At the r2SCAN molecular dynamics level, the recoil ejection of AlF(OH) from the surface of rearranged form of amorphous Al2O3 with OH, then modified (added HF: 0.9 per nm²) (kick along the outward normal to the group AlF(OH) as a whole, which has 2 Al-O bonds to the surface and whose Al lies 2.05 Å below the highest atom, 1.11 nm² cell at 0 K, one trajectory after a recoil of 16.22 eV) (remark: a learned potential made the glass) shows a Δz of AlF(OH) at 68.78 fs of 3.51 Å, a Δz of AlF(OH) at 85.72 fs of 4.03 Å and a Δz of AlF(OH) at 103.72 fs of 4.51 Å.